{"compound": "α-cristobalite SiO2(101) bearing 4.9 single silanol groups per nm²", "system": "one impact of a neutral 25 eV Ar atom, incident along the normal, aimed at a point 0.1 Å from the highest Si atom, on a line that passes 0.87 Å from O at the top and 1.68 Å from H 0.1 Å above the top, slab at 0 K, at the moment of the greatest force on the projectile", "method": "r2SCAN+rVV10 on r2SCAN geometries", "remark": "not checked against measurements; one trajectory, not a mean", "potential energy change ΔE_pot from the resting slab and far-off projectile [eV]": 6.53}
{"compound": "ZrO2 (orthorhombic, Pca21, polar) with 3.12% of the anions replaced by N and 3.12% by H", "system": "zero stress, Zr32O60N2H2 supercell, homogeneous switching via Pbcm with O atoms crossing the cation planes", "method": "HSE06 on r2SCAN+rVV10 geometries", "remark": "not checked against measurements", "ferroelectric switching barrier [meV per formula unit]": 165.6}
{"compound": "SiH2I2 on the Ni/Si-terminated (111) facet of NiSi after preadsorption of 1.9 Cp rings per nm²", "system": "surface cell area 1.54 nm²", "method": "RPBE//rev-vdW-DF2", "remark": "the same calculation in rev-vdW-DF2 missed its lab check on clean surfaces; an adsorbed state may be short-lived; the clean surface's cell may differ in width; it binds differently on the clean surface", "adsorption energy penalty vs. the clean surface (positive = weaker binding) [eV]": -0.05}
{"compound": "P63mc AlN containing 1.3×10²¹ cm⁻³ of Pb_Al substitutional defects (2.78% of Al sites)", "system": "non-SOC calculation, ordered array of neutral impurities, host at its undoped r2SCAN lattice constants", "method": "HSE06 on r2SCAN geometries", "remark": "not checked against measurements; the conduction band edge is ill-defined", "doping-induced shift of the lowest level of the split conduction band edge (minority spin) [eV]": -1.477, "spectral weight, lowest split CBM level (minority spin) [%]": 27, "energy shift on doping of the second-lowest component of the split conduction band minimum in the minority-spin channel [eV]": 0.259, "spectral weight of the second-lowest CBM-derived level (minority spin) [%]": 71}
{"compound": "reaction Ru(C2H5)Cp(CO)2* → Ru(C2H5)(CO)2* + (Cp)* on Ru(10-15) precovered with 8.9 NH per nm²", "system": "surface cell area 1.69 nm²", "method": "harmonic transition-state theory on RPBE//rev-vdW-DF2", "remark": "the barrier may be too high, as the path starts above the reactants' lowest state; only an estimate, as no saddle converged; may be too fast, as any rise to the separated fragments isn't counted", "log10 of the reactive sticking probability at 300 °C, assuming no blocking by the layer": -32.7}
{"compound": "amorphous indium gallium oxide with an atomic In:Ga ratio of 2:1", "system": "Ga atom (bonded to 4 O; 3.00 Å from the defect) at an O vacancy holding one H (charge +1; as H on metal; the missing O was bonded to 2 In and 1 Ga; nearest metals Ga at 1.9 Å, In at 2.1 Å, In at 2.4 Å, Ga at 3.0 Å and In at 3.1 Å)", "method": "HSE06 on r2SCAN geometries", "remark": "such values missed their lab check; a learned potential made the glass", "⁷¹Ga NMR quadrupolar coupling parameter C_Q [MHz]": -19.0}
{"compound": "P21/c ZrO2 co-doped with 3.12% La and 3.12% Sc on the cation sublattice, charge-compensated by vacancies on 1.56% of O sites", "system": "fully relaxed, single Zr30LaScO63 SQS", "method": "LDA", "remark": "not checked against measurements", "one third of the trace of the optical dielectric tensor": 5.26}
{"compound": "Ga-doped antipolar orthorhombic Pbca ZrO2 with 6.25% Ga on the cation sites and 1.56% charge-compensating O vacancies on the O sites", "system": "epitaxially strained to the (001) plane of the polar phase at 0% biaxial strain, in its own lowest-energy orientation, single Zr30Ga2O63 SQS", "method": "HSE06 on r2SCAN+rVV10 geometries", "remark": "not checked against measurements", "total energy relative to the ferroelectric orthorhombic (Pca2_1) film [meV per formula unit]": 13.3}
{"compound": "bare a-Al2O3", "system": "surface O atom (bonded to H and 2 Al; donating an H bond to O; 1.3 Å below the adsorbate-free surface's top heavy atom) beside reacted acetylacetone (enol) (split into C5H7O2 (on Al) and H (on O)), adsorbate coverage of 0.90 per nm²", "method": "PBEsol ΔSCF on r2SCAN+rVV10 geometries", "remark": "one small patch, and a learned potential made the glass; other products may be lower", "O 1s binding energy (referenced to the vacuum level of the adsorbate-free surface, calibrated to one measured line) [eV]": 538.61, "E_B(O 1s) − E_B(substrate O 1s) [eV]": 1.72}
{"compound": "HfO2", "space_group": "Pca21", "system": "La on Hf's site next to Si on Hf's site, charge 0, spin 1/2, about C1 symmetry, nucleus: La with 8 O at 2.32 to 2.90 Å, part of the defect, 4.54 Å from the atom with the most spin", "method": "PBEsol on HSE06 geometries", "remark": "a lower, rearranged state exists; the electron may be partly the host's own; the isotropic part lacks core polarization", "¹³⁹La isotropic hyperfine coupling constant [MHz]": 30.9, "anisotropic ¹³⁹La hyperfine coupling constant b (A∥ = a + 2b) [MHz]": 11.4}
{"compound": "near-interface N_O in an a-SiO2/a-InGaZnO4 stack", "system": "distance from interface 1 into the amorphous InGaZnO4: 3.0 Å", "method": "HSE06", "remark": "one site in one model; a metastable level; includes a wider rearrangement of the stack; its depth differs with its charge; this method missed its lab check", "trap energy E_T − E_V for the +2/+1 transition, with respect to the a-InGaZnO4 valence band [eV]": 1.24}
{"compound": "InGaZnO4 (IGZO)", "space_group": "P2/m", "system": "(Hf_In–Li_Zn) defect complex, Ga and Zn ordered in rows, charge +1, spin 1/2, on the In site with 6 O at a mean 2.19 Å, about C1 symmetry, nucleus: O with 2 Ga at 1.91 to 2.11 Å and 2 Zn at 1.98 to 2.02 Å, 2.67 Å from the atom with the most spin", "method": "DD-PBE0 on HSE06 geometries", "¹⁷O Fermi contact term [MHz]": -6.78, "anisotropic ¹⁷O hyperfine coupling constant b (A∥ = a + 2b) [MHz]": -8.46, "quadrupolar coupling constant χ of oxygen-17 [MHz]": -2.29, "Voronoi atomic spin population ρ [electrons]": 0.045}
{"compound": "free-standing (001) slab of monoclinic (P21/c) ZrO2 with 6 cation layers", "system": "p(2×1), clean surfaces, 2 Sc on Zr sites plus 1 O vacancy per 54 Å², dopants one cation layer below the surface", "method": "PBEsol on r2SCAN+rVV10 geometries", "remark": "the same calculation in r2SCAN+rVV10 missed its lab check; includes a move of the O vacancy to the surface; the doped film is only metastable with the dopants in the middle; includes a rearrangement of a face with the dopants in the middle", "segregation energy from the film center, negative if favorable [eV per Sc]": -0.264}
{"compound": "substitutionally Cl-doped MgZnO2 (Pmc21, 6.25% of O sites, 2.6×10²¹ cm⁻³)", "system": "ordered alloy, periodic array of neutral dopants, site beside 2 Mg and 2 Zn, at the undoped r2SCAN lattice, site symmetry m, no spin-orbit coupling", "method": "HSE06 on r2SCAN geometries", "remark": "this method missed its lab check; another form is close in energy, and other methods may prefer it", "absorption-edge blueshift of the pristine host in the rigid-band approximation (RBA) at equivalent electron doping [eV]": 1.617, "rigid-band conductivity effective mass of the pure host at the same free-electron density [m_e]": 0.575, "unscreened ħω_p (undoped host, rigid bands, same electron concentration) [eV]": 2.52}
{"compound": "HfZrO4 (HZO)", "space_group": "P21", "system": "Er_Zr center, atomically ordered alloy", "method": "r2SCAN with HSE06 band edges + a polaron self-interaction correction", "remark": "a charge may not be stable; this method missed its lab check on levels", "zero-phonon line energy E_ZPL for capture of an electron by the defect with charge 0 [eV]": 4.95, "Franck–Condon relaxation energy on electron trapping by the 0 charge state [eV]": 1.04, "average vibrational quantum for electron capture by a centre of charge 0 [meV]": 51, "lower bound on the Huang–Rhys factor S for electron capture in charge state 0": 20.5, "classical CC-diagram barrier to nonradiative electron trapping by a defect of charge 0 [eV]": 3.65, "emission FWHM at 300 K for electron capture in charge state 0 [eV]": 0.62}
{"compound": "solid Mo(C9H14N2)(CO)5 (C9H14N2 has SMILES C=CCN1[C-]=[N+](CC=C)CC1)", "system": "hypothetical molecular crystal, P21/c, primitive cell containing 4 f.u., structure prototype: the W analog", "method": "rev-vdW-DF2", "remark": "this method missed its lab check on differences between like compounds; probably too high, as the crystal has no thermal expansion or disorder", "S_gas − S_solid at 298 K and 1 bar [J/(mol K)]": 266}
{"compound": "C", "space_group": "Fd-3m", "system": "W on C's site, net spin 1 μB at charge -1 and 0 μB at charge -2, in a metastable form at charge -1", "method": "HSE06", "remark": "such values missed their lab check", "emission FWHM at 0 K for electron capture in charge state -1 [eV]": 0.28, "emission FWHM at 0 K for hole capture in charge state -2 [eV]": 0.22}
{"compound": "complexation reaction [Ga(H2O)6]³⁺ + C7H4O3²⁻ = [Ga(C7H4O3)(H2O)4]⁺ + 2 H2O in water", "system": "ligand, in any protonation state: salicylate", "method": "ωB97M-V/C-PCM//B3LYP-D4 with no outer waters", "remark": "the same calculation in ωB97M-V/SMD missed its lab check", "log₁₀ K_bind (25 °C)": 49.3}
{"compound": "SiH2I2* → SiH2I* + I* on Si-terminated RhSi(011) (MnP type, b < a < c) with 8.8 Cl nm⁻² preadsorbed", "system": "surface cell area 1.58 nm²", "method": "RPBE//rev-vdW-DF2", "remark": "not checked against measurements", "ΔE_rxn (species adsorbed separately) [eV]": -0.44}
{"compound": "AlN (aluminum nitride)", "system": "(C_N–C_N) defect complex, charge -1, spin 1/2, about Cs symmetry, nucleus: Al with 2 N at 1.89 Å and 2 C at 1.94 to 1.97 Å, 1.97 Å from the atom with the most spin", "method": "DD-PBE0 on HSE06 geometries", "remark": "the isotropic part lacks core polarization", "²⁷Al isotropic hyperfine coupling constant [MHz]": -63.0, "²⁷Al dipolar hyperfine coupling b (A_∥ = a_iso + 2b) [MHz]": 13.9}
{"compound": "gaseous SeMe(NiPr2)", "system": "name: (diisopropylamido)(methyl)selenium", "method": "G0W0@ωB97X-D3(BJ)//ωB97X-D3(BJ)", "negative of the energy of occupied level 1 relative to vacuum, counted from the highest, degenerate levels grouped [eV]": 8.1, "negative of the energy of occupied level 2 relative to vacuum, counted from the highest, degenerate levels grouped [eV]": 8.2, "negative of the energy of occupied level 3 relative to vacuum, counted from the highest, degenerate levels grouped [eV]": 11.2, "negative of the energy of occupied level 4 relative to vacuum, counted from the highest, degenerate levels grouped [eV]": 11.6, "negative of the energy of occupied level 5 relative to vacuum, counted from the highest, degenerate levels grouped [eV]": 11.9, "negative of the energy of occupied level 6 relative to vacuum, counted from the highest, degenerate levels grouped [eV]": 12.0}
{"compound": "MoN (molybdenum mononitride)", "space_group": "Pnma", "system": "bound P–vacancy pair, with the vacancy on the N site,, P coordinated by 6 Mo and 6 N, vacancy formation energy included, P from PH3 releasing H2, removed N referenced to elemental N", "method": "PBEsol on rescaled r2SCAN geometries", "remark": "not checked against measurements; the defect's cell may have distorted, which slightly raises its energy", "E_sol (no ZPE) [eV]": 2.55, "impurity solution energy after r2SCAN zero-point correction [eV]": 2.40}
{"compound": "reaction Rh(C2H4)2(Cp)* → Rh(C2H4)(Cp)* + C2H4* on Rh(100)", "method": "harmonic transition-state theory on RPBE//rev-vdW-DF2", "remark": "an adsorbate's ring lies on the surface, and has nearly left its metal; an earlier saddle may be higher", "log₁₀ of the forward rate constant k_f (s⁻¹) at 200 °C": 10.8, "log₁₀ of the forward rate constant k_f (s⁻¹) at 300 °C": 11.1, "log₁₀ of the forward rate constant k_f (s⁻¹) at 400 °C": 11.3}
{"compound": "gaseous CI", "system": "name: iodomethylidyne radical", "method": "G0W0@ωB97X-D3(BJ)//ωB97X-D3(BJ)", "remark": "not checked against measurements", "negative of the energy of occupied level 1 relative to vacuum, counted from the highest, degenerate levels grouped [eV]": 8.9, "negative of the energy of occupied level 2 relative to vacuum, counted from the highest, degenerate levels grouped [eV]": 11.0, "negative of the energy of occupied level 3 relative to vacuum, counted from the highest, degenerate levels grouped [eV]": 11.1, "negative of the energy of occupied level 4 relative to vacuum, counted from the highest, degenerate levels grouped [eV]": 11.5, "negative of the energy of occupied level 5 relative to vacuum, counted from the highest, degenerate levels grouped [eV]": 11.6, "negative of the energy of occupied level 6 relative to vacuum, counted from the highest, degenerate levels grouped [eV]": 12.1}
{"compound": "reaction AlH(CH3)2* → AlH(CH3)* + CH3* on Al-terminated RuAl(100) precovered with 2.5 acac per nm²", "system": "1.61 nm² cell, acac: acetylacetonate", "method": "optB88-vdW//rev-vdW-DF2", "remark": "this method puts whole depositions too far uphill", "ΔE_rxn (species adsorbed separately) [eV]": -0.89}
{"compound": "a single Pd adatom on Si(111), with one F on each top Si atom", "method": "HSE06//r2SCAN+rVV10", "remark": "the same calculation in r2SCAN+rVV10 missed its lab check on barriers; the adatom is metastable, as it's lower once it enters or rearranges the surface; it lies within the top layers, so is no ordinary adatom; the saddle lies beneath the surface; an idealized termination", "minimum activation energy for surface diffusion by hopping [eV]": 0.287}
{"compound": "NiAl (nickel monoaluminide)", "space_group": "Pm-3m", "system": "He_i center, other low-energy He position, 2 Ni + 4 Al coordination, distance to nearest ideal Ni site 1.43 Å", "method": "r2SCAN", "lowest of the three local vibrational mode energies of He (host atoms fixed) [meV]": 53, "energy quantum of the second-highest of the three localised helium vibrations with the host held fixed [meV]": 53, "vibrational quantum hν of He in a rigid host (stiffest of three modes) [meV]": 54}
{"compound": "a-In–Ga–Zn–O with cation ratio In:Ga:Zn = 2:3:1", "system": "Ga atom (bonded to 4 O; 3.94 Å from the defect) at an O vacancy with one H 2.5 Å away (charge -1; as H on metal; the missing O was bonded to 2 Ga and 1 Zn; the metals nearest to the vacant site are Ga at 1.4 Å, Zn at 1.6 Å, Ga at 2.9 Å, Ga at 3.4 Å and Zn at 3.4 Å)", "method": "LAK on r2SCAN geometries", "remark": "such values missed their lab check; a learned potential made the glass; metals trap two of the electrons, and in HSE06 such forms are almost never as stable as charge +1; the sign means little, as η is near 1", "⁷¹Ga NMR quadrupolar coupling parameter C_Q [MHz]": -7.6}
{"compound": "amorphous gallium zinc oxide with an atomic Ga:Zn ratio of 2:1", "system": "O atom (bonded to 3 Ga at 1.87 to 2.01 Å), quenched structure 6, no defects", "method": "LAK on r2SCAN geometries", "remark": "such values missed their lab check; a learned potential made the glass", "¹⁷O quadrupole coupling C_Q (eQV_zz/h) [MHz]": 4.87}
{"compound": "cubic yttria", "system": "(F_O–Zr_Y) defect complex, charge +1, spin 1/2, on the Y site with 6 O at a mean 2.28 Å, about C1 symmetry, nucleus: Y with 6 O at 2.24 to 2.33 Å, 3.62 Å from the atom with the most spin", "method": "r2SCAN on HSE06 geometries", "Voronoi atomic spin population ρ [electrons]": 0.065}
{"compound": "MoS2 (molybdenum disulphide)", "system": "struck S lattice atom, 2H stacking, PKA with 3 bonded Mo, 150-atom cell, 0 K, lattice from r2SCAN+rVV10, launched along [0.8 -1 0.2 -0.14] (60° from a bonded neighbour), path 1.4 Å from the S atom 2.8 Å in front, one trajectory with 13.1 eV recoil energy", "method": "r2SCAN", "remark": "not checked against measurements", "trajectory maximum of E_pot − E_pot(perfect crystal) [eV]": 10.50}
{"compound": "an adlayer of MeCp on Al-terminated D023-ZrAl3(110)", "system": "2.45 nm² cell", "method": "optB88-vdW//rev-vdW-DF2", "remark": "not checked against measurements", "mean reaction energy per adsorbate for forming the adlayer from CH4(g) and H2(g), at 2.9 nm⁻² [eV]": 5.38, "mean reaction energy per adsorbate for forming the adlayer from CH4(g) and H2(g), at 4.1 nm⁻² [eV]": 5.61, "mean reaction energy per adsorbate for forming the adlayer from CH4(g) and H2(g), at 4.5 nm⁻² [eV]": 5.88}